DFT results

We ran r2SCAN+rVV10 on amorphous B50Si50 oxide (remark: a learned potential made the glass) and found that its density is 2.016 g/cm³, its Young's modulus is 35.5 GPa, its mean coordination of the cations is 3.50, its mean bond length is 1.511 Å and its formation energy is -2.74 eV/atom. We ran r²SCAN on amorphous Fe60B22Al12Cr6 (remark: a learned potential made the glass) and found that its density is 6.539 g/cm³, its mean coordination is 12.1, its mean bond length is 2.478 Å and its formation energy is -0.0164 eV/atom. We ran r²SCAN on amorphous hafnium lanthanum oxide (Hf₀.₅La₀.₅O₁.₇₅) (remark: a learned potential made the glass) and found that its static dielectric constant is 21.7. We ran r2SCAN+rVV10 on a-Se-Te-As (25 at.% Te and 5 at.% As, balance Se) (remark: a learned potential made the glass) and found that its density is 4.671 g/cm³, its Young's modulus is 13.1 GPa, its mean coordination is 2.10, its mean bond length is 2.493 Å and its formation energy is 0.0901 eV/atom. We ran r2SCAN+rVV10 on amorphous silicon potassium phosphorus sodium oxide (Si₀.₅K₀.₃P₀.₁₁Na₀.₀₉O₁.₄₇) (remark: a learned potential made the glass) and found that its density is 2.391 g/cm³, its Young's modulus is 37.7 GPa, its mean coordination of the cations is 4.93, its mean bond length is 2.188 Å and its formation energy is -2.72 eV/atom. We ran r2SCAN with HSE06's shift on a-Ge-S-Si-Te (31 at.% S, 19 at.% Si and 19 at.% Te, balance Ge) (remark: a learned potential made the glass) and found that its refractive index at 1550 nm is 3.073. We ran r2SCAN+rVV10 on amorphous N50Si43O7 at 3.077 g/cm³ (remark: a learned potential made the glass) and found that its Young's modulus is 268 GPa, its mean bond length is 1.751 Å, its formation energy is -1.25 eV/atom and its pressure is -2.5 GPa. We ran r²SCAN on amorphous silicon yttrium aluminum oxide (Si₀.₅₅Y₀.₃₆Al₀.₀₉O₁.₇₇₅) (remark: a learned potential made the glass) and found that its formation energy is -3.25 eV/atom. When amorphous silicon aluminum titanium oxide (Si₀.₅₀₅Al₀.₄₀₅Ti₀.₀₉O₁.₇₉₈) is calculated with r²SCAN (remark: a learned potential made the glass), the formation energy is -2.982 eV/atom. When amorphous Co77B23 is calculated with r²SCAN (remark: a learned potential made the glass), the density is 8.304 g/cm³, the mean coordination is 12.1, the mean bond length is 2.383 Å and the formation energy is 0.0210 eV/atom. When amorphous silicon yttrium magnesium oxide (Si₀.₄₃Y₀.₃₆Mg₀.₂₁O₁.₆₁) is calculated with r²SCAN (remark: a learned potential made the glass), the formation energy is -3.271 eV/atom. When amorphous strontium aluminum silicon oxide (Sr₀.₅Al₀.₂₉Si₀.₂₁O₁.₃₅₅) is calculated with HSE06 (remark: a learned potential made the glass), the theoretical gap with tail states is 5.01 eV. When amorphous zirconium lanthanum oxide (Zr₀.₈₃La₀.₁₇O₁.₉₁₅) is calculated with r²SCAN (remark: a learned potential made the glass), the static dielectric constant is 25.0. We ran r2SCAN+rVV10 on amorphous germanium lead hafnium oxide (Ge₀.₅Pb₀.₃₇Hf₀.₁₃O₁.₆₃) (remark: a learned potential made the glass) and found that its density is 6.412 g/cm³, its Young's modulus is 44.7 GPa, its mean coordination of the cations is 4.82, its mean bond length is 2.119 Å and its formation energy is -1.93 eV/atom. We ran r2SCAN with HSE06's shift on a-SiAlON (27.7 at.% Si, 9.2 at.% Al, 50.4 at.% O and 12.6 at.% N) (remark: a learned potential made the glass) and found that its theoretical Tauc gap is 6.06 eV and its refractive index at 633 nm is 1.577. When a-As-Te-Sb (35 at.% Te and 25 at.% Sb, balance As) is calculated with r2SCAN+rVV10 (remark: a learned potential made the glass), the density is 5.574 g/cm³, the Young's modulus is 23.5 GPa, the mean coordination is 2.76, the mean bond length is 2.710 Å and the formation energy is 0.0771 eV/atom.